Calculated properties

vdW-DF-cx predicts that TiRh (R-3m) (remark: doubtful: it includes the strain energy of another functional's geometry) has a ΔHf of -0.48 eV atom⁻¹. As measured, TiRh (phase not stated) has a formation enthalpy of -143 kJ/mol (calorimetry at 1400 K, high-temperature mixing calorimetry).
PBE gives TiNbO4 (titanium niobium oxide) (Cmmm) (remark: doubtful: it includes the strain energy of another functional's geometry) a ΔHf of -2.74 eV atom⁻¹.
PBEsol gives In3Al2PAs4 (R3m) (remark: doubtful: it includes the strain energy of another functional's geometry) a ΔHf of -0.28 eV atom⁻¹.
PET-OMat-S+D3(BJ) (machine-learned potential) predicts that ordered In0.75Ga0.25Se0.5S0.5 (P3m1) has a ΔHf of -0.55 eV atom⁻¹.
PBE+D3(BJ) predicts that a sheet of Hf4Se3S5 (Cm) (1 layer) has a ΔHf of -1.45 eV atom⁻¹.
r²SCAN predicts that WMo3Te8 (Pmm2) (remark: doubtful: it includes the strain energy of another functional's geometry) has a ΔHf of -0.27 eV atom⁻¹.
MACE-MPA-0 (machine-learned potential) predicts that BiSb3Se2Te4 (Cm) has a ΔHf of -0.22 eV atom⁻¹.
r2SCAN+rVV10 predicts that ordered WTe0.5S0.5Se (Pm) has a ΔHf of -0.54 eV atom⁻¹.
LDA predicts that Ba4SnPb3S8 (barium tin lead sulfide) (P1) has a ΔHf of -1.53 eV atom⁻¹.
PBE gives K2WBr3Cl3 (Fmm2) a ΔHf of -1.21 eV atom⁻¹.
r²SCAN gives Te3Se5 (Pm-3m) a ΔHf of 0.18 eV atom⁻¹.
r²SCAN gives ordered BaSi0.25Ge0.75O3 (P1) (remark: doubtful: it includes the strain energy of another functional's geometry) a ΔHf of -2.70 eV atom⁻¹.
r²SCAN gives a freestanding sheet of MoTaTe3Se a ΔHf of -0.42 eV atom⁻¹.
r²SCAN gives ordered Hf0.5Ti0.5Ta2NbC4 (P-1) a ΔHf of -0.84 eV atom⁻¹.
PBE+D3(BJ) gives ZrTaS4 (zirconium tantalum sulfide) (P2/m) a ΔHf of -1.38 eV atom⁻¹.
PBE gives GaAl5PSb3As2 (Pm) a ΔHf of -0.29 eV atom⁻¹.
LDA gives W2CrMoO12 (tungsten chromium molybdenum oxide) (P4) a ΔHf of -2.26 eV atom⁻¹.
r²SCAN gives GeSb2Se4 (R3m) (remark: doubtful: it includes the strain energy of another functional's geometry) a ΔHf of -0.22 eV atom⁻¹.
LDA predicts that KSrCl3 (potassium strontium chloride) (P4/mbm) (remark: doubtful: it includes the strain energy of another functional's geometry) has a ΔHf of -2.40 eV atom⁻¹.
PBE+D3(BJ) gives PTeAsSe2 (Cm) a ΔHf of -0.02 eV atom⁻¹.
PBE+D3(BJ) gives ordered Ta0.5Nb0.5WS4 (P1) a ΔHf of -1.07 eV atom⁻¹.
LDA predicts that the Mn-Pt compound Mn3Pt (P63/mmc) has a ΔHf of -0.25 eV atom⁻¹.
PBEsol gives Fe4Pt5Ni7 (Cmm2) a ΔHf of -0.14 eV atom⁻¹.
LDA predicts that ordered Sn0.375Ge0.625 (P-43m) has a ΔHf of 0.05 eV atom⁻¹.
PBEsol gives 2H-Si0.5Ge0.5 (remark: doubtful: it includes the strain energy of another functional's geometry) a ΔHf of 0.04 eV atom⁻¹.
PBE predicts that the Cu-Ga compound Cu3Ga (P63/mmc) has a ΔHf of -0.10 eV atom⁻¹.
MACE-MPA-0+D3(BJ) (machine-learned potential) gives a freestanding sheet of ordered In0.75Ga0.25Se (Cm) (1 layer) a ΔHf of -0.46 eV atom⁻¹.
PET-MAD-S 1.6 (machine-learned potential) gives Hf4ZrTiN4 (Pm) a ΔHf of -1.57 eV atom⁻¹.
PET-OMat-S (machine-learned potential) gives the La-Al-Pt compound La2AlPt3 (R-3m) a ΔHf of -1.07 eV atom⁻¹.
MACE-MPA-0 (machine-learned potential) gives ZnCa2BN3 (I4/mmm) a ΔHf of -0.74 eV atom⁻¹.
PBEsol gives ordered Hf0.4Zr0.2Ti0.4N (Imm2) (remark: doubtful: it includes the strain energy of another functional's geometry) a ΔHf of -1.87 eV atom⁻¹.
PBE predicts that a freestanding sheet of Ta2PdS6 (tantalum palladium sulfide) (C2/m) (1 layer) (remark: doubtful: it includes the strain energy of another functional's geometry) has a ΔHf of -0.91 eV atom⁻¹.